Computed values

r2SCAN run on rhombohedral NaHCl₂ (R3̄m, #166) finished: distance to the next valence band = 0.00 eV
r2SCAN run on Gd3NbO7 (P-1) finished: electron mass (at 2° from c) = 0.94 m_e, electron mass (at 7° from the normal to the ac plane) = 2.7 m_e
r2SCAN run on La2RhZn5 (Cmcm) finished: states at the Fermi level per eV per atom of its element (La 5d) = 1.05, states at the Fermi level per eV per atom of its element (La 4f) = 0.11, states at the Fermi level per eV per atom of its element (Rh 4d) = 0.42, states at the Fermi level per eV per atom of its element (Zn 3d) = 0.009
r2SCAN run on tetragonal Sn₄In₄Mg (I4/mmm, #139) finished: resistivity times mean free path along worst axis = 11.2 ×10⁻¹⁶ Ω m²